First-principles data

Hg1 Na2 Se4 Si1 (I-42m) / DFT (r2SCAN) / lowest optical phonon frequency at Γ (imaginary shown as negative): 29.43 cm^-1
zinc germanate (Cmc21) / MACE-MPA-0+D3(BJ) (machine-learned potential) / formation enthalpy: -1.62 eV atom⁻¹
As1 Ga2 In2 Sb3 (Cm), pressure: 3 GPa / DFT (r2SCAN) / computed lowest direct bandgap: 0.405 eV
Ge2 Pd3 Pt1 Si2 (Amm2) / DFT-PBEsol / formation enthalpy: -0.52 eV atom⁻¹
LaPdHgGa2 (F222) / r2SCAN+SOC / near-Fermi-level density of states (DOS, window half-width ≈ 0.4 eV): 0.560 states/eV per atom
Br6 Pb2 Sn1 (R-3m) / hybrid DFT (HSE06) / computed bandgap: 2.80 eV
La2SnSi3Sb2 (Fmmm) / PET-OMat-S (machine-learned potential) / volume: 24.1 A^3/atom
Fe1 V4 W3 (Im-3m) / OFR2 / formation enthalpy: -0.08 eV atom⁻¹
Al1 Ga2 Pd2 Y1 (P-3m1), lattice parameters set to YPd2ZnGa2 values / DFT-PBEsol / electrical resistivity at 300 K: 30.2 μΩ cm
H1 I1 O1 Sr1 (P63mc), pressure: 6 GPa / DFT (r2SCAN) / volume: 20.0 A^3/atom
S1 Se2 Sn5 Te2 (R3m), lattice parameters set to Pb5SSe2Te2 values / DFT (r2SCAN) (remark: without LO-TO splitting) / ω_max(Γ): 189 cm^-1
Zr2Ru3GeSi3 (Amm2) / DFT-PBEsol / B0: 184 GPa